Calculated properties

[ωB97M-V/SMD//B3LYP-D4] the transition state in the aqueous cleavage of the Hf-O bond of Hf(OSiH3)2(OH)-OSiH3 (a cluster model of a silicate of Hf) by OH⁻, 3 further explicit waters, etchant at 1 mol/L, hydrolysis; at this point: Hf-O breaks: Hf-O Wiberg bond order (bond to the leaving group) = 0.04, intrinsic atomic orbital charge on the central Hf = 1.73 e, intrinsic atomic orbital charge on the leaving O = -0.89 e
[ωB97M-V/SMD//B3LYP-D4] third transition state in the aqueous cleavage of the Hf-O bond of Hf(OSiH3)2(OH)-OSiH3 (a cluster model of a silicate of Hf) by F⁻, 3 further explicit waters, etchant at 1 mol/L, a path on which the metal first binds the new group; at this point: Hf-O breaks: Hf-O Wiberg bond order (bond to the leaving group) = 0.05, intrinsic atomic orbital charge on the central Hf = 1.76 e, intrinsic atomic orbital charge on the leaving O = -0.89 e